DFT results

gas-phase reaction BiFCl2 → BiCl2 + F | r²SCAN-D4//PBE0-D3(BJ) (remark: not checked against measurements) | bond dissociation enthalpy (BDE) at 298 K: 407.5 kJ/mol
gas-phase reaction MnCl(CO)5 → Mn(CO)5 + Cl | r²SCAN-D4//PBE0-D3(BJ) | bond dissociation enthalpy (BDE) at 298 K: 298.0 kJ/mol
the gas-phase reaction GaCl2(hfac) → GaCl2 + hfac, hfac: hexafluoroacetylacetonato | CCSD(T)//PBE0-D3(BJ) (remark: not checked against measurements) | bond dissociation enthalpy (BDE) at 298 K: 436.6 kJ/mol
gas-phase reaction SiF4(PMe3) → SiF4 + PMe3 | ωB97M-V//PBE0-D3(BJ) (remark: not checked against measurements) | bond dissociation enthalpy (BDE) at 298 K: 18.8 kJ/mol | ΔG_rxn at 298 K and 1 bar: -25 kJ/mol | ΔG_rxn at 500 K and 1 bar: -57 kJ/mol | ΔG_rxn at 700 K and 1 bar: -89 kJ/mol
gas-phase reaction Zr(GeH3)(NMe2)3 → Zr(NMe2)3 + GeH3 | ωB97M-V//PBE0-D3(BJ) (remark: not checked against measurements) | bond dissociation enthalpy (BDE) at 298 K: 281.2 kJ/mol | ΔG_rxn at 298 K and 1 bar: 232 kJ/mol | ΔG_rxn at 500 K and 1 bar: 198 kJ/mol | ΔG_rxn at 700 K and 1 bar: 164 kJ/mol
the gas-phase reaction ScCl2(hmds) → ScCl2 + hmds, hmds: bis(trimethylsilyl)amido | ωB97M-V//PBE0-D3(BJ) (remark: not checked against measurements; unsure, as CCSD(T) disagrees) | bond dissociation enthalpy (BDE) at 298 K: 483.6 kJ/mol | ΔG_rxn at 298 K and 1 bar: 420 kJ/mol | ΔG_rxn at 500 K and 1 bar: 375 kJ/mol | ΔG_rxn at 700 K and 1 bar: 331 kJ/mol
the gas-phase reaction SnHEt3 → SnHEt2 + Et | r²SCAN-D4//PBE0-D3(BJ) | bond dissociation enthalpy (BDE) at 298 K: 238.8 kJ/mol
gas-phase reaction TaF4(NH2) → TaF3(NH2) + F | ωB97M-V//PBE0-D3(BJ) in PySCF | bond dissociation enthalpy (BDE) at 298 K: 601.5 kJ/mol
gas-phase reaction Co(CO)2(NO)(N2) → Co(CO)(NO)(N2) + CO | ωB97M(2)//PBE0-D3(BJ) (remark: this method missed its lab check; the functionals disagree widely; far from the other functionals) | bond dissociation enthalpy (BDE) at 298 K: 211.5 kJ/mol
gas-phase reaction BMe3(PMe3) → BMe3 + PMe3 | ωB97M-V//PBE0-D3(BJ) in PySCF (remark: this method missed its lab check) | bond dissociation enthalpy (BDE) at 298 K: 68.1 kJ/mol
the gas-phase reaction SnH3Et → SnH3 + Et | ωB97M-V//PBE0-D3(BJ) | bond dissociation enthalpy (BDE) at 298 K: 267.8 kJ/mol | ΔG_rxn at 298 K and 1 bar: 217 kJ/mol | ΔG_rxn at 500 K and 1 bar: 182 kJ/mol | ΔG_rxn at 700 K and 1 bar: 147 kJ/mol
gas-phase reaction LaCl2(NHMe) → LaCl2 + NHMe | ωB97M-V//PBE0-D3(BJ) (remark: not checked against measurements) | bond dissociation enthalpy (BDE) at 298 K: 393.7 kJ/mol | ΔG_rxn at 298 K and 1 bar: 347 kJ/mol | ΔG_rxn at 500 K and 1 bar: 313 kJ/mol | ΔG_rxn at 700 K and 1 bar: 279 kJ/mol
gas-phase reaction GaF2Cl → GaFCl + F | CCSD(T)//PBE0-D3(BJ) (remark: not checked against measurements) | bond dissociation enthalpy (BDE) at 298 K: 509.2 kJ/mol
the gas-phase reaction WCl4(NMe2)2 → WCl4(NMe2) + NMe2 | ωB97M-V//PBE0-D3(BJ) (remark: not checked against measurements; unsure, as CCSD(T) disagrees) | bond dissociation enthalpy (BDE) at 298 K: 181.3 kJ/mol | ΔG_rxn at 298 K and 1 bar: 121 kJ/mol | ΔG_rxn at 500 K and 1 bar: 80 kJ/mol | ΔG_rxn at 700 K and 1 bar: 40 kJ/mol
gas-phase reaction RhCp(vtms)(CO) → RhCp(vtms) + CO, vtms: vinyltrimethylsilane | ωB97M(2)//PBE0-D3(BJ) (remark: not checked against measurements) | bond dissociation enthalpy (BDE) at 298 K: 167.0 kJ/mol
gas-phase reaction CoCp(C4H6) → Co(C4H6) + Cp, C4H6: butadiene | r²SCAN-D4//PBE0-D3(BJ) (remark: not checked against measurements; a ground state's spin is unsure) | bond dissociation enthalpy (BDE) at 298 K: 415.2 kJ/mol
the gas-phase reaction InCl3(NCMe) → InCl3 + MeCN, NCMe: acetonitrile | CCSD(T)//PBE0-D3(BJ) | bond dissociation enthalpy (BDE) at 298 K: 87.5 kJ/mol
gas-phase reaction AuMe(PMe3) → AuMe + PMe3 | ωB97M-V//PBE0-D3(BJ) (remark: this method missed its lab check) | bond dissociation enthalpy (BDE) at 298 K: 190.6 kJ/mol | ΔG_rxn at 298 K and 1 bar: 147 kJ/mol | ΔG_rxn at 500 K and 1 bar: 115 kJ/mol | ΔG_rxn at 700 K and 1 bar: 84 kJ/mol
the gas-phase reaction ZrCl3(iPr-amd) → ZrCl3 + iPr-amd, iPr-amd: N,N'-diisopropylacetamidinato | ωB97M(2)//PBE0-D3(BJ) (remark: not checked against measurements) | bond dissociation enthalpy (BDE) at 298 K: 472.8 kJ/mol
the gas-phase reaction In(tfac)3 → In(tfac)2 + tfac, tfac: trifluoroacetylacetonato | r²SCAN-D4//PBE0-D3(BJ) (remark: not checked against measurements) | bond dissociation enthalpy (BDE) at 298 K: 369.2 kJ/mol
the gas-phase reaction SnCl2(NMe3) → SnCl2 + NMe3 | r²SCAN-D4//PBE0-D3(BJ) (remark: not checked against measurements) | bond dissociation enthalpy (BDE) at 298 K: 110.7 kJ/mol
gas-phase reaction SiF3(NEtMe) → SiF2(NEtMe) + F | ωB97M(2)//PBE0-D3(BJ) | bond dissociation enthalpy (BDE) at 298 K: 674.7 kJ/mol
gas-phase reaction Zr(NMe2)2(OH)2 → Zr(NMe2)(OH)2 + NMe2 | CCSD(T)//PBE0-D3(BJ) (remark: not checked against measurements) | bond dissociation enthalpy (BDE) at 298 K: 357.2 kJ/mol
the gas-phase reaction AlH2(NEtMe) → AlH(NEtMe) + H | r²SCAN-D4//PBE0-D3(BJ) (remark: not checked against measurements) | bond dissociation enthalpy (BDE) at 298 K: 339.2 kJ/mol
gas-phase reaction BMeCl2 → BCl2 + Me | PBE0-D3(BJ) (remark: not checked against measurements) | bond dissociation enthalpy (BDE) at 298 K: 432.6 kJ/mol | ΔS of reaction at T = 298 K and p = 1 bar: 156 J/(mol K)
gas-phase reaction Hf(SH)4 → Hf(SH)3 + SH | ωB97M(2)//PBE0-D3(BJ) (remark: not checked against measurements) | bond dissociation enthalpy (BDE) at 298 K: 401.3 kJ/mol
gas-phase reaction TeFCl → TeCl + F | PBE0-D3(BJ) (remark: spin-orbit coupling is treated only roughly) | bond dissociation enthalpy (BDE) at 298 K: 334.3 kJ/mol | ΔS of reaction at T = 298 K and p = 1 bar: 113 J/(mol K)
the gas-phase reaction ZnHF → ZnH + F | ωB97M-V//PBE0-D3(BJ) | bond dissociation enthalpy (BDE) at 298 K: 535.4 kJ/mol | ΔG_rxn at 298 K and 1 bar: 497 kJ/mol | ΔG_rxn at 500 K and 1 bar: 470 kJ/mol | ΔG_rxn at 700 K and 1 bar: 444 kJ/mol
the gas-phase reaction PI3 → PI2 + I | r²SCAN-D4//PBE0-D3(BJ) | bond dissociation enthalpy (BDE) at 298 K: 173.9 kJ/mol
gas-phase reaction WO(OH)4 → WO(OH)3 + OH | ωB97M(2)//PBE0-D3(BJ) (remark: not checked against measurements) | bond dissociation enthalpy (BDE) at 298 K: 397.1 kJ/mol
gas-phase reaction MnCp(CO)2(PEt3) → MnCp(CO)2 + PEt3 | ωB97M(2)//PBE0-D3(BJ) (remark: this method missed its lab check; far from the other functionals; a ground state's spin is unsure) | bond dissociation enthalpy (BDE) at 298 K: 334.3 kJ/mol
gas-phase reaction InF3(PMe3) → InF3 + PMe3 | PBE0-D3(BJ) (remark: this method missed its lab check) | bond dissociation enthalpy (BDE) at 298 K: 160.4 kJ/mol | ΔS of reaction at T = 298 K and p = 1 bar: 133 J/(mol K)